{"compound": "Sr2CePaP4", "space_group": "P2/m", "method": "r2SCAN+rVV10", "Ce atomic magnetic moment μ(Ce) [Bohr magnetons]": 0.84, "Pa atomic magnetic moment μ(Pa) [Bohr magnetons]": 0.03}
{"compound": "V5NiIr4", "space_group": "P4/mmm", "method": "r²SCAN", "Ni atomic magnetic moment μ(Ni) [Bohr magnetons]": 0.63}
{"compound": "Cs2K3PuO6", "space_group": "C2/m", "method": "r2SCAN+U", "Pu atomic magnetic moment μ(Pu) [Bohr magnetons]": 1.30}
{"compound": "CeYCu2Si2", "space_group": "P-3m1", "method": "r²SCAN", "Ce atomic magnetic moment μ(Ce) [Bohr magnetons]": 0.93}
{"compound": "Sr4Mn3Ge3O15", "space_group": "P6_3/m", "method": "r2SCAN+U", "Mn atomic magnetic moment μ(Mn) [Bohr magnetons]": 3.20}
{"compound": "Cr2MnCo", "space_group": "Pmmm", "method": "r²SCAN", "Mn atomic magnetic moment μ(Mn) [Bohr magnetons]": 3.26, "Co atomic magnetic moment μ(Co) [Bohr magnetons]": 1.26}
{"compound": "BiCu2Br6", "space_group": "C2/m", "method": "r2SCAN+rVV10", "Cu atomic magnetic moment μ(Cu) [Bohr magnetons]": 0.31}
{"compound": "Ta6VOs", "space_group": "I4/mmm", "method": "r²SCAN", "V atomic magnetic moment μ(V) [Bohr magnetons]": 0.99}